Computed values

r2SCAN predicts that In2GaPAs2 in I-4m2 has an atomic volume of 25.6 A^3/atom.